Calculated properties

When AgCs₂I₃ (Pnma) is calculated with r2SCAN+rVV10, the average on-site force constant of Cs is 26 N/m, the average on-site force constant of Ag is 35 N/m and the average on-site force constant of I is 38 N/m.

We ran r2SCAN+SOC on electrons as charge carriers in Zn₄P₆N₁₂Se (I-43m) and found that its thermopower at 300 K for a doping level of 1e+18 cm⁻³ is -462 uV/K, its thermopower at 300 K for a doping level of 1e+19 cm⁻³ is -268 uV/K, its thermopower at 300 K for a doping level of 1e+20 cm⁻³ is -102 uV/K and its thermopower at 300 K for a doping level of 1e+21 cm⁻³ is -49 uV/K.

When VLa₄OSe₆ (P6₃mc) is calculated with DFT (r2SCAN), the La root mean square displacement (1D RMSD) at 0 K is 0.039 Å, the V root mean square displacement (1D RMSD) at 0 K is 0.046 Å, the O root mean square displacement (1D RMSD) at 0 K is 0.059 Å and the Se root mean square displacement (1D RMSD) at 0 K is 0.044 Å.

When electrons in Sm4O4Se3 (Amm2) is calculated with r2SCAN+SOC, the thermopower at 900 K for a doping level of 1e+18 cm⁻³ is -645 uV/K, the thermopower at 900 K for a doping level of 1e+19 cm⁻³ is -447 uV/K, the thermopower at 900 K for a doping level of 1e+20 cm⁻³ is -255 uV/K and the thermopower at 900 K for a doping level of 1e+21 cm⁻³ is -88 uV/K.

We ran hybrid DFT (HSE06) on FeGa2(PO4)3 (C2) and found that its ion-clamped dielectric constant is 2.68, its refractive index (RI) is 1.64, its optical birefringence is 0.047, its below-bandgap Fresnel reflectance is 0.058 and its optical polarizability is 20.3 Å³ per formula unit.

We ran r2SCAN+rVV10 on PtS₂ (R-3m) and found that its upper limit of the phonon spectrum is 368 1/cm, its ⟨ωph⟩ is 252 1/cm, its Debye temperature from the mean lattice vibrational frequency is 484 K, its largest phonon DOS gap is 78 1/cm, its ZPVE is 46.9 meV atom⁻¹ and its specific heat cv at 298 K is 0.252 J/g·K.

We ran HSE06+SOC on electrons in Lu3ScO6 (R-3) and found that its thermopower at 600 K for a doping level of 1e+18 cm⁻³ is -481 uV/K, its thermopower at 600 K for a doping level of 1e+19 cm⁻³ is -286 uV/K and its thermopower at 600 K for a doping level of 1e+20 cm⁻³ is -116 uV/K.

When Cr₂FeKO₈ (C2/m) is calculated with r2SCAN+U, the calculated band gap Eg is 2.23 eV.

We ran r2SCAN+SOC on orthorhombic SiAs₂ (remark: The undoped crystal's own electrons and holes change the coefficient by 10 μV/K or more up to 10¹⁸ per cm³ at 900 K, and the second set's often at heavier doping and lower temperature too. Those values hang on the gap, and on giving electrons and holes the same relaxation time. r2SCAN usually makes a gap too narrow. HSE06 gives these bands a gap of 1.50 eV) and found that its undoped conductivity σ along lattice vector a divided by scattering time τ at 600 K is 5.5e-05 ×10¹⁸ per Ω m s, its undoped conductivity σ along lattice vector a divided by scattering time τ at 900 K is 0.0045 ×10¹⁸ per Ω m s, its conductivity-to-relaxation-time ratio (undoped, b direction, 600 K) is 2.9e-05 ×10¹⁸ per Ω m s, its conductivity-to-relaxation-time ratio (undoped, b direction, 900 K) is 0.0027 ×10¹⁸ per Ω m s, its σcc/τ at zero doping and T = 600 K is 0.00011 ×10¹⁸ per Ω m s and its σcc/τ at zero doping and T = 900 K is 0.0098 ×10¹⁸ per Ω m s.

We ran DFT (r2SCAN) on Sn₂Ga₂Ca₃SiO₁₂ (I4₁/acd) (T = 600 K) and found that its phonon frequency below which 50% of the heat is carried is 63 1/cm and its phonon frequency below which 90% of the heat is carried is 181 1/cm.

We ran DFT (r2SCAN) on Y₃GdO₆ (C2) and found that its rms vibrational amplitude of O in the a direction at 298 K is 0.075 Å, its rms displacement of O along the b axis at 298 K is 0.075 Å and its u_rms of O along c at 298 K is 0.075 Å.

We ran DFT (r2SCAN) on Bi₂PrO₄I (P4/mmm) and found that its average phonon frequency of the Pr atoms is 140 1/cm, its average phonon frequency of the Bi atoms is 106 1/cm, its average phonon frequency of the O atoms is 367 1/cm and its average phonon frequency of the I atoms is 69 1/cm.